DFT-r2SCAN predicts that Sc₂Ti₂N₄H [Fd3̄m, cubic] has a volume of 9.5 Å³ per atom. r²SCAN+rVV10 predicts that Lu₆Mg₃O₂N₂Se₆F₂ [P1̄, triclinic] has a bulk modulus of 96 GPa. r²SCAN+U gives gallium molybdenum oxide (GaMoO₃) [C2/c, monoclinic] a formation energy of -1.97 eV per atom. DFT-r2SCAN predicts that Tm₂O₂Te [I4/mmm, tetragonal] has a shear modulus of 46 GPa and a Young's modulus of 120 GPa. DFT-r2SCAN predicts that Sc2InSe [P63/mmc] has a density of 5.23 g/cm³, an energy above competing phases of 62 meV/atom, a cohesive energy of 4.38 eV/atom and a states at Fermi level of 0.61 per eV per atom. DFT-r2SCAN predicts that the (110) surface plane of calcium lutetium germanide (Ca₃Lu₂Ge₅) [Pbcm, orthorhombic] has a surface energy of 0.96 J/m². DFT-r2SCAN gives PbMg2ZrO6 [R3] a density of 6.18 g/cm³, an energy above competing phases of 68 meV/atom and a cohesive energy of 5.44 eV/atom. DFT-r2SCAN predicts that Cu₂ZnSiTe₂Se₂ [C2, monoclinic] has a shear modulus of 29 GPa and a Young's modulus of 76 GPa.